Computed values

gaseous MgCl(OiPr) was studied in PBE0-D3(BJ), where its permanent electric dipole moment equals 1.74 D, its HOMO eigenvalue equals -7.39 eV, its computed HOMO-LUMO separation equals 5.98 eV, its zero-point vibrational energy equals 260.0 kJ mol⁻¹, its standard molar entropy at 298 K equals 381 J/(mol K) and its harmonic wavenumber of the strongest infrared band equals 1270 cm⁻¹.
Within r2SCAN meta-GGA, the Σ9 (221)[1-10] symmetric tilt grain boundary in fcc Al is found to have a nearest-neighbour Al–Al spacing (minimum) of 2.68 Å.
An O atom (in OH; bonded to H, and to 3 Mo of the surface) of reacted H2O (split into OH (on Mo) and H (on Mo)) on bare Mo(110) (coverage 0.89 per nm²) was studied in PBEsol ΔSCF on r2SCAN+rVV10 geometries (remark: other products may be lower), where its binding energy Eb of the oxygen 1s level with respect to the Fermi energy after calibration to one experimental line equals 532.51 eV.
Within r2SCAN+rVV10, a cubic ZrO₂ (111) slab model (space group P-43m, 5 cation layers, no substrate) (at -6% biaxial strain, bare, held to its symmetry) (remark: not checked against measurements) is found to have a bulk stress σxx at the same strain (x along the 6.79 Å in-plane cell edge, tension positive) of -10.94 GPa, an in-plane normal stress of the equally strained bulk transverse to the 6.79 Å lattice vector (positive in tension) of -10.97 GPa and a magnitude of the in-plane shear stress along the 6.79 Å cell edge in the bulk crystal at the same strain of 0.03 GPa.
Within HSE06 hybrid DFT, the vacancy-In pair (V_Zn–In_Zn) in B4 zinc(II) oxide (charge +1, spin 1, about Cs symmetry, nucleus: O with 4 Zn at 1.96 to 1.98 Å, 3.02 Å from the atom with the most spin, mean of 2 alike) is found to have an integrated p spin density inside the atomic PAW sphere of 0.027 electrons.
An F atom (in FS; bonded to S) of reacted SF6 (split into FS (on W) and 5 × F (on W)) on clean W(110) (surface coverage 0.88 nm⁻²) was studied in PBEsol ΔSCF on r2SCAN+rVV10 geometries (remark: its lab check passed, but had no case like this; other products may be lower), where its binding energy Eb of the fluorine 1s level with respect to the Fermi energy after calibration to one experimental line equals 682.98 eV.
Within r2SCAN+rVV10, an unsupported (001) nanosheet comprising 8 cationic layers of orthorhombic Pca21-HfO₂ (2 adsorbed H₂O per face in a 26 Å² cell, negative face given 1 H⁺ taken from the positive face, polar direction c) (remark: not checked against measurements) is found to have a deviation of the cation interplanar spacing d_7,8 from its bulk value (planes indexed from the surface with positive polarization charge) of -0.6 %.
Within r2SCAN meta-GGA, brittle cleavage parallel to the (10-10) crystallographic plane of hexagonal beryllium (P6₃/mmc) (remark: this method missed its lab check; leaves out plastic flow and lattice trapping) is found to have a Griffith fracture toughness K_Ic (min. over crack front orientations) of 1.12 MPa m^0.5 and a Griffith K_Ic for the toughest crack-front direction of 1.16 MPa m^0.5.
P21/c ZrO₂ with 6.25% of the cations replaced by La, charge-balanced by O vacancies at 1.56% site concentration (lattice-matched to the polar phase's (001) plane under -1% biaxial strain, own minimum-energy orientation, cation disorder from a single Zr₃₀La₂O₆₃ SQS) was studied in r2SCAN+rVV10, where its mean Bader net atomic charge on lanthanum equals 2.13 e, its mean Bader net atomic charge on zirconium equals 2.67 e and its mean Bader net atomic charge on oxygen equals -1.34 e.
Within HSE06 hybrid DFT, interstitial Mo in 4H-SiC (P63mc) (4H polytype, neutral) (remark: from a small supercell, whose images affect the defect strongly) is found to have a Mo–Si distance (4th to 6th nearest Si atoms) of 2.48 Å and a radial spring constant between molybdenum and the 4th to 6th closest silicon atoms of 3.7 eV/Å².
α-titanium aluminium carbide 312 was studied in r2SCAN meta-GGA (remark: not checked against measurements), where its Ti s-orbital share of the PDOS at EF equals 1 %, its Ti p contribution to the projected density of states at the Fermi level equals 1 %, its Ti d-state weight in the summed PDOS at EF equals 82 %, its Al s-orbital share of the PDOS at EF equals 2 %, its Al p contribution to the projected density of states at the Fermi level equals 9 % and its Al d-state weight in the summed PDOS at EF equals 1 %.
Within r2SCAN+rVV10, the reaction N-GaMe2* + H → N-GaMe* + CH4 (ligand's removal by a hydrogen atom; following N-H* + GaMe3 → N-GaMe2* + CH4; the grafted Ga is bonded to one N and one NH2 of the surface) on GaN(10-10), with one NH2 on each top Ga and one H on each top N (0.99 nm² cell) (remark: not checked against measurements; a higher saddle may lie on the way; a lower path may exist; the saddle covers only part of the step; the saddle may be that of another motion) is found to have an activation barrier from the adsorbed state of 0.70 eV, a saddle-point energy relative to the separated reactants of 0.79 eV, an Eb,rev referenced to the adsorbed products of 2.28 eV and an energetic span of the reaction path, desorption included (largest rise from any state to a later one) of 0.79 eV.
the CsCl-type IrAl(110) / 7 atomic planes of N-terminated rock-salt TiN(111) / CsCl-type IrAl(110) junction (listed from the bottom up, matched at 6:10:6 surface cells, strained by up to 1.3%, each crystal's close-packed rows turned from the last one's by 19° then 19°) was studied in r2SCAN meta-GGA (remark: an idealized interface), where its interface distance d_int between TiN and the top IrAl equals 1.77 Å, its minimum N–Al separation across the TiN/upper IrAl interface equals 1.87 Å, its minimum N–Ir separation across the TiN/upper IrAl interface equals 2.06 Å, its minimum Ti–Al separation across the TiN/upper IrAl interface equals 2.81 Å and its minimum Ti–Ir separation across the TiN/upper IrAl interface equals 2.98 Å.
Within r2SCAN + Boltzmann transport with a constant mean free path, cubic Re-Al compound ReAl₁₂ (Im-3) (geometry optimized at the r²SCAN level) (remark: this method missed its lab check) is found to have a 295 K Hall concentration (unsigned, from the mean Hall coefficient) of 0.675 ×10²² cm⁻³ and a μH/λ at 295 K (mean free path λ in nm) of 3.95 cm²/Vs.
Within HSE06 on r2SCAN+rVV10 geometries, the 6-cation-layer free-standing (-201) slab of C2/m θ-Al₂O₃ (11.8 x 2.9 x 5.6 Å reference cell for hkl, uncovered surfaces) (remark: not checked against measurements; the k-mesh can miss a band edge) is found to have an electron affinity E_vac − EC (bulk EC, avg. of both faces) of 2.44 eV.
Within ωB97X-D3(BJ), gaseous ZnMe(NSi2H6)⁺ (doublet, cation of: (disilylamido)(methyl)zinc) is found to have a Hirshfeld partial charge on zinc of 0.64 e, a methyl ligand charge (Hirshfeld) of -0.09 e, a Hirshfeld charge on the disilylamido ligand of 0.45 e, a Hirshfeld spin density on Zn of 0.04, a CH3 spin population (Hirshfeld) of -0.01 and a Hirshfeld spin population on the disilylamido ligand of 0.97.
Within ωB97M-V//ωB97X-D3(BJ), gaseous CoCl2(PH3) (name: dichloro(phosphine)cobalt) is found to have a cobalt 3d content of the orbital containing the added electron in the relaxed negative ion of 86 %, a chlorine 3p content of the orbital containing the added electron in the relaxed negative ion of 5 %, a cobalt 4s content of the orbital containing the added electron in the relaxed negative ion of 4 % and a root-mean-square orbital radius r_rms of the excess electron (relaxed anion) of 1.1 Å.
The reaction [C5H7O2]* + Ru(tmm)(CO)3 → [C5H7O2]Ru(tmm)(CO)2* + CO (Ru(tmm)(CO)3 = tricarbonyl(trimethylenemethane)ruthenium) at a full inhibitor layer of acetylacetone (enol) (bound by Hacac + NH2* → C5H7O2* + NH3; 3.4 per nm²) on amorphous Si₃N₄ surface with 4.3 NH₂ nm⁻² and 4.3 NH nm⁻² (slab cell with a surface area of 1.16 nm²) was studied in optB88-vdW//r2SCAN+rVV10 (remark: not checked against measurements; from a constrained structure, not a true saddle; its edge-sharing tetrahedra may be unusually reactive; one patch of a glass that a learned potential made; the slab has a lower form), where its ETS − E(separated reactants) equals 1.21 eV and its Ea from the adsorbed state equals 1.85 eV.
Al-terminated P-3m1 Pt2Al3(0001) with a flat, clean surface (cut with its top layer 0.97 Å above the next (Pt) layer, primitive surface cell) was studied in r2SCAN meta-GGA (remark: not checked against measurements), where its interband share of electron reflection equals 0.20.
Gd at a substitutional site in α-germanium was studied in DD-RSH-CAM, where its r_min(Gd–Ge), charge state q = +1 equals 2.74 Å, its gadolinium displacement from the lattice site in the +1 charge state equals 1.22 Å, its r_min(Gd–Ge), charge state q = 0 equals 2.76 Å, its gadolinium displacement from the lattice site in the 0 charge state equals 1.17 Å, its r_min(Gd–Ge), charge state q = -1 equals 2.79 Å and its gadolinium displacement from the lattice site in the -1 charge state equals 1.18 Å.
a ferroelectric o-phase (Pca21) Hf₀.₅Zr₀.₅O₂ (001) layer between two grounded Rh (111) contacts (tFE = 8 cation layers, ordered alloy, Rh (FCC) strained to match the FE, single domain, abrupt metal/FE interfaces, P = 0 for cubic fluorite) was studied in TASK on r2SCAN+rVV10 geometries (remark: not checked against measurements; the electrode is strained by up to 5.4%), where its Ez in the film (+z along the out-of-plane polarization) equals 1.8 MV/cm.
The etch step (*Si)SiCl3 → *SiCl + SiCl2(g) (SiCl2 leaving) on H-terminated Si(111) with one H per top-layer Si atom (A = 1.15 nm² per surface cell) was studied in rev-vdW-DF2//r2SCAN+rVV10 (remark: not checked against measurements), where its ΔEr for forming the adsorbed products, before they desorb equals 1.41 eV.
Within LAK + Boltzmann transport with a constant mean free path, Mo3CoB3 (Cmcm) (r2SCAN structure, axes a < b < c) (remark: the same calculation in r2SCAN missed its lab check) is found to have a 295 K Hall concentration (unsigned, from the mean Hall coefficient) of 8.31 ×10²² cm⁻³ and a μH/λ at 295 K (mean free path λ in nm) of 0.483 cm²/Vs.
Within r2SCAN-D4//ωB97X-D3(BJ), the gas-phase dissociative electron attachment e⁻ + GeCl2(NMe3) → GeCl(NMe3)⁻ (as loosely held pieces) + Cl (remark: not checked against measurements) is found to have a thermodynamic threshold energy at 0 K of 3.68 eV.
Within scalar-relativistic Hartree-Fock, an isolated pair of neutral C and Ag atoms (lowest electronic state found, relative to the separate atoms) (remark: not checked against measurements) is found to have an interaction energy ΔE_int at 1 Å of 39.30 eV, an interaction energy ΔE_int at 1.1 Å of 24.63 eV, an interaction energy ΔE_int at 1.2 Å of 15.61 eV, an interaction energy ΔE_int at 1.3 Å of 9.892 eV, an interaction energy ΔE_int at 1.4 Å of 6.172 eV and an interaction energy ΔE_int at 1.5 Å of 3.674 eV.
Within HSE06 ΔSCF on r2SCAN geometries, an O atom (neighbours Zn at 1.93 Å (which has 5 O), In at 2.10 Å (6 O), In at 2.16 Å (5 O), In at 2.21 Å (5 O)) in amorphous mixed oxide of indium, gallium and zinc in the atomic proportions 3:1:2 (pristine, quenched model 3) (remark: not checked against measurements; a learned potential made the glass) is found to have an O 1s chemical shift in binding energy, referenced to the average of all O sites in the defect-free film of -0.31 eV.
The bound O–vacancy pair, with the vacancy on the Si site, in hexagonal dipalladium silicide (P-62m) (the lowest of the inequivalent Si sites, O next to 1 Si, host Si displaced off the lattice sites) was studied in r2SCAN+rVV10 on rescaled r2SCAN geometries (remark: not checked against measurements), where its vacancy trapping energy of interstitial oxygen neglecting zero-point energy (positive when trapping is favorable) equals 0.73 eV and its O–vacancy binding energy (relative to interstitial O, positive for attraction, with r2SCAN ZPE correction) equals 0.74 eV.
Within r2SCAN+rVV10, wurtzite AlN with Ga on 8.33% of the cation sites (stress-free, one quasi-random Al44Ga4N48 cell, lowest unconstrained path found for polarization reversal in 48 formula units) (remark: not checked against measurements) is found to have a polarisation switching barrier of 94.5 meV per formula unit.
Within r2SCAN+rVV10, a substitutional Pd impurity at the W site in tungstenite (tungsten disulphide) (P6₃/mmc) (remark: this charge state isn't settled) is found to have a r_min(Pd–S), charge state q = 0 of 2.32 Å and a palladium displacement from the lattice site in the 0 charge state of 0.53 Å.
An O atom (bonded to 1 In, 1 Ga and 2 Zn; 3.45 Å from the defect) at interstitial H (charge -1; as a hydroxyl; nearest metals Zn at 2.4 Å, Zn at 2.5 Å, In at 2.7 Å, Zn at 2.9 Å and Zn at 3.3 Å) in amorphous mixed oxide of indium, gallium and zinc in the atomic proportions 5:1:6 was studied in LAK on r2SCAN geometries (remark: such values missed their lab check; a learned potential made the glass; it may ionize in a larger cell; metals trap two of the electrons, and in HSE06 such forms are almost never as stable as charge +1; the sign means little, as η is near 1), where its nuclear quadrupole coupling constant C_Q of ¹⁷O equals -1.62 MHz.
Within HISS, a regular Al-O bond near the interface of amorphous HfO2 on amorphous Al2O3 (0.3 Å into the amorphous Al2O3 from interface 2, total charge 0, reaction: Al-O + H2O → Al-OH + H-O) (remark: one path at one site in one model; not checked against measurements) is found to have a relative energy of the initial state (zero: separated neutral site and H₂O gas molecule) of 0.24 eV, a transition-state energy, ETS, with the bare neutral site and H₂O in the gas phase as the energy zero of 1.08 eV and an energy change from the isolated neutral site and gaseous H₂O to the final state of 0.95 eV.
cubic calcium palladium germanide Ca₅Pd₆Ge₆ (Im-3m) (geometry optimized at the r²SCAN level) was studied in r2SCAN meta-GGA, where its average Fermi velocity equals 6.69 ×10⁵ m/s.